Formula & Space group & Case & Functional & Remark & ΔE$_{sub}$ [eV] \\
\hline
Ra$_2$CuPoO$_6$ & Fm-3m, no. 225 & Sb substitutional on Po, 1/4 substitution & DFT (PBEsol) & doubtful & -1.41 \\
alpha-PbO$_2$ & - & Zn substitutional on Pb, 1/8 substitution & r²SCAN+rVV10 & - & 2.72 \\
akimotoite (MgSiO$_3$) & - & Pd substitutional on Mg, 1/8 substitution & r²SCAN+rVV10 & - & 6.65 \\
rhombohedral BiAlO$_3$ & - & Ga substitutional on Bi, 1/8 substitution & hybrid DFT (HSE06) & doubtful: it includes the strain energy of another functional's geometry & 0.02 \\
TiZn & P4/mmm, no. 123 & Ta substitutional on Ti, 1/16 substitution & rVV10 & doubtful: it includes the strain energy of another functional's geometry & 0.43 \\
Sc$_2$C & P-3m1, no. 164 & W substitutional on Sc, 1/18 substitution & r²SCAN+SOC & - & 1.26 \\
SC16 GaAs & - & Pt substitutional on Ga, 1/32 substitution & optB88-vdW & doubtful: it includes the strain energy of another functional's geometry & 0.88 \\
FrNa$_2$AsS$_4$ & I-42m, no. 121 & Te substitutional on S, 1/16 substitution & hybrid DFT (HSE06) & - & 0.71 \\
Mg$_2$Zn$_5$S$_7$ & R3m, no. 160 & Cd substitutional on Mg (site 2 of 2), 1/6 substitution & hybrid DFT (HSE06) & doubtful: it includes the strain energy of another functional's geometry & 1.64 \\
Zr$_2$TaSe$_6$ & P-1, no. 2 & As substitutional on Se (next to 2 Ta and 1 Zr), 1/24 substitution & DFT (r2SCAN) & doubtful: it includes the strain energy of another functional's geometry & 1.18 \\
Sc$_9$ZrAl$_2$ & P4/mmm, no. 123 & Ga substitutional on Al, 1/4 substitution & DFT (PBEsol) & - & -0.31 \\
Cd$_2$GeAs$_4$ & Pnma, no. 62 & Na substitutional on Cd, 1/8 substitution & SCAN+rVV10 & doubtful: it includes the strain energy of another functional's geometry & -0.17 \\
A15 Nb3Sn & Pm-3n & Hf substituting for Nb, 1 in 24 & r²SCAN+D3(BJ)-ATM+SOC & - & 0.09 \\
MgScPd$_4$Ga$_2$ & P4/mmm, no. 123 & Co substitutional on Pd, 1/16 substitution & DFT (PBEsol) & - & 1.22 \\
NiTa2O6 & P42/mnm & Ge substituting for Ni, 1 in 4 & DFT (r2SCAN) & - & 1.50 \\
NiV$_2$Se$_6$ & C2/m, no. 12 & As substitutional on Se (site 2 of 3), 1/18 substitution & rVV10 & - & 0.97 \\
Hf$_2$Ti$_2$Al$_3$ & Cmmm, no. 65 & Sc substitutional on Hf, 1/8 substitution & GAM & doubtful: it includes the strain energy of another functional's geometry & 0.43 \\
In$_7$GaAs$_4$Sb$_4$ & Pm, no. 6 & P substitutional on As (site 4 of 4), 1/8 substitution & hybrid DFT (HSE06) & doubtful: it includes the strain energy of another functional's geometry & 0.12 \\
AgSbS & Pnma, no. 62 & N substitutional on S, 1/8 substitution & MACE-MPA-0 (machine-learned potential) & - & 2.35 \\
Pt2In3 & P-3m1 & Hg substituting for In (11-fold site), 1 in 18 & DFT (PBEsol) & - & 0.60 \\
AgCd$_2$InS$_4$ & I-42m, no. 121 & Al substitutional on In, 1/5 substitution & MACE-MPA-0 (machine-learned potential) & - & -1.28 \\
β1-Ni$_3$Si & - & As substitutional on Ni, 1/24 substitution & DFT (PBEsol) & - & 1.76 \\
TiCuAl & Imma & Ga substituting for Al, 1 in 12 & r²SCAN+D3(BJ) & doubtful: it includes the strain energy of another functional's geometry & -0.05 \\
Hf$_3$Zr$_2$C$_4$N & R-3m, no. 166 & P substitutional on N, 1/4 substitution & DFT (PBEsol) & - & 2.73 \\
TaSi2 & P3112 & Sn substituting for Si, 1 in 18 & MACE-MPA-0 (machine-learned potential) & - & 2.18 \\
Cu3Au-type Pt$_3$In & - & Ta substitutional on In, 1/8 substitution & hybrid DFT (HSE06) & - & -2.41 \\
ZrZnInAl & Pmmm, no. 47 & Mg substitutional on In, 1/8 substitution & hybrid DFT (HSE06) & doubtful & 0.03 \\
Pd$_5$HgSe & P4/mmm, no. 123 & Cl substitutional on Se, 1/4 substitution & hybrid DFT (HSE06) & doubtful: it includes the strain energy of another functional's geometry & 2.06 \\
In$_3$GaAs$_4$ & P-4m2, no. 115 & Zn substitutional on In (site 3 of 3), 1/12 substitution & DFT (PBEsol) & - & 0.52 \\
γ′-TaCo$_3$ & - & Mo substitutional on Co, 1/24 substitution & DFT (r2SCAN) & - & 1.18 \\
LaRu2Sb2 & Cmme & Pt substituting for Ru (5-fold site), 1 in 12 & DFT (PBEsol) & - & -1.29 \\
AgGaTe2 & I-42d & Hg substituting for Ga, 1 in 8 & DFT-LDA & - & 0.87 \\